Calculated properties

formula & space group & theory & result \\
\hline
RbLi₂TeI & I4mm, no. 107 & hybrid DFT (HSE06) & calculated minimum direct band gap 3.63 eV; calculated fundamental gap including spin–orbit effects 3.35 eV; calculated minimum direct band gap with spin-orbit coupling 3.37 eV \\
BiNiCrO$_{5}$ & P$\bar{1}$, triclinic & r²SCAN+U & calculated minimum direct band gap 0.51 eV; calculated fundamental gap including spin–orbit effects 0.43 eV \\
wülfingite (zinc(II) hydroxide) & - & GW (G₀W₀@r²SCAN) & calculated minimum direct band gap 6.17 eV; renormalisation factor Z at the valence-band maximum 0.79; CBM quasiparticle weight Z 0.86; calculated fundamental gap including spin–orbit effects 6.16 eV; calculated minimum direct band gap with spin-orbit coupling 6.16 eV \\
Rb2KNaBr4 & P2/m & hybrid DFT (HSE06) & calculated minimum direct band gap 5.41 eV; calculated fundamental gap including spin–orbit effects 5.23 eV; calculated minimum direct band gap with spin-orbit coupling 5.23 eV \\